{"compound": "monoclinic In₂AuCu₃Ir₂Sc₈", "space_group": "Pm", "method": "DFT-HSE06", "V/N [A^3/atom]": 18.7}
{"compound": "Na2TlBiI6", "space_group": "R3", "system": "neutral I vacancy (site 2 of 2), 30-atom cell", "method": "DD-r²SCANH", "theoretical widest band gap in the vicinity of the Fermi level [eV]": 2.355, "theoretical HOMO-LUMO gap [eV]": 2.355, "net spin magnetic moment per cell [μB]": 1, "largest atomic spin magnetic moment [μB]": 0.494}
{"compound": "VW", "space_group": "P4/nmm", "system": "(110) surface, 8.7 Å film", "method": "DFT-HSE06", "vacuum work function [eV]": 5.01}
{"compound": "cubic CuPt₇", "space_group": "Fm3̄m", "system": "Ge dopant on a Cu site (GeCu), 1/4 substitution", "method": "r²SCAN+SOC", "DOS near EF (about ±0.4 eV) [states/eV per atom]": 1.023}
{"compound": "hexagonal AlNiPdHf", "space_group": "P6₃mc", "method": "r²SCAN+rVV10", "V/N [A^3/atom]": 15.4}
{"compound": "LaBi2Sb2", "space_group": "Cmcm", "system": "(001) surface, 7.1 Å film", "method": "DFT-r2SCAN", "remark": "doubtful: it includes the strain energy of another functional's geometry", "surface energy [J/m²]": 0.43}
{"compound": "NbSn3S8", "system": "sheet", "method": "DFT-r2SCAN", "length of lattice vector a [angstrom]": 3.598, "cell length b [angstrom]": 12.87, "thickness t measured between outermost atomic centres [angstrom]": 3.024}
{"compound": "Ti2C", "space_group": "Pnma", "system": "(100) surface, 19.8 Å film", "method": "BEEF-vdW", "remark": "doubtful: it includes the strain energy of another functional's geometry", "surface energy [J/m²]": 2.58}
{"compound": "Hf4SnAsN2", "space_group": "P-6m2", "method": "DFT-r2SCAN", "length of lattice vector a [angstrom]": 3.338, "unit cell dimension c [angstrom]": 13.20}
{"compound": "monoclinic Bi₃Sr₂", "space_group": "C2/m", "system": "Ag dopant on a Bi site (AgBi) (9-fold site), 1/15 substitution", "method": "DFT-r2SCAN", "DOS near EF (about ±0.4 eV) [states/eV per atom]": 0.264}
{"compound": "trigonal MnZr₃Sc₃As₂", "space_group": "P31m", "system": "neutral antisite Mn on the Sc sublattice (MnSc), relative to the pure elements, supercell of 27 atoms", "method": "PET-OMat-S (machine-learned potential)", "formation enthalpy [eV]": 1.75}
{"compound": "Sc2CrF8", "space_group": "C2/m", "system": "(110) surface, 15.3 Å film", "method": "PBEsol+DMFT", "long-time d-shell moment in the paramagnet (maximum over sites) [μB]": 3.935, "maximum short-time (τ = 0) d-shell moment [μB]": 3.961}
{"compound": "tetragonal YLiF₄(001) slab", "space_group": "I4₁/a", "system": "13.3 Å thick layer", "method": "DFT-r2SCAN", "surface energy [J/m²]": 0.83}
{"compound": "Ga4SeSTe4", "space_group": "Cm", "method": "MVS", "remark": "doubtful", "orientationally averaged effective hole mass (harmonic average) [m₀]": 0.581}
{"compound": "tetragonal BiAg₂SbF₈", "space_group": "I4/mmm", "method": "PET-MAD-S 1.6 (machine-learned potential)", "θD from elastic constants [K]": 297.6}
{"compound": "Ti2Ir3Sn2", "space_group": "R3m", "method": "r²SCAN+SOC", "DOS near EF (about ±0.2 eV) [states/eV per atom]": 0.999}
{"compound": "monoclinic Al₂GaP₂As", "space_group": "Cm", "method": "DD-RSH-CAM", "theoretical widest band gap in the vicinity of the Fermi level [eV]": 2.300, "theoretical HOMO-LUMO gap [eV]": 2.300}
{"compound": "hexagonal Mg₅Sr", "space_group": "P6/mmm", "system": "neutral antisite Mg on the Sr sublattice (MgSr), supercell of 72 atoms, under magnesium-rich conditions", "method": "DFT-PBEsol", "formation enthalpy [eV]": 0.90}
{"compound": "Zn₆Ir₃Mg₂", "system": "(100)-oriented film, ~9 Å thick, indexed on the ordered crystal's axes", "method": "DFT-HSE06", "theoretical band gap [eV]": 0.00}
{"compound": "ScTiIrNi", "space_group": "F-43m", "system": "(110) surface, 10.9 Å film", "method": "HISS+SOC", "remark": "doubtful: it includes the strain energy of another functional's geometry", "surface energy [J/m²]": 1.62}
{"compound": "monoclinic Ti₁₁SbAl₄C₈", "space_group": "Pm", "system": "pair in the close arrangement", "method": "r²SCAN+SOC", "DOS near EF (about ±0.4 eV) [states/eV per atom]": 0.345}
{"compound": "tetragonal MnBaPF", "space_group": "P4/nmm", "system": "neutral P interstitial (Pᵢ), relative to the pure elements, supercell of 32 atoms", "method": "DFT-PBEsol", "formation enthalpy [eV]": 2.00}
{"compound": "Ba6S5Te", "space_group": "C2/m", "system": "Bi substituting for Te, 1 in 4", "method": "SOGGA11-X", "theoretical HOMO-LUMO gap [eV]": 2.464, "net spin magnetic moment per cell [μB]": 1}
{"compound": "tetragonal Pd₆YCa", "space_group": "P4/mmm", "system": "neutral Y vacancy defect (VY), relative to the pure elements, supercell of 32 atoms", "method": "r²SCAN+SOC", "remark": "doubtful: it includes the strain energy of another functional's geometry", "formation enthalpy [eV]": 5.26}